Task: estimate the r2SCAN ΔSCF result for the Zn_Ga–Si_Ga center in CuAu-type InGaAs₂ (In and Ga in alternate (001) planes (the real alloy is mostly random), charge 0, atom: As with 1 Si at 2.37 Å, 1 Zn at 2.53 Å and 2 In at 2.64 Å, 2.4 Å from the defect) (remark: such values missed their lab check; one k-point can split like atoms by about 0.3 eV).
Answer: As 3d core-electron binding energy shift (ΔCEBE) relative to the pristine lattice 0.08 eV, initial-state As 3d binding-energy shift with respect to the pristine crystal 0.04 eV and ΔEB(As 3d) due to final-state effects (vs. the pristine host) 0.04 eV